Calculated properties

When InAlO3 (C2/m, No. 12) is calculated with HSE06@PBE, the calculated direct gap E_g,dir is 3.821 eV.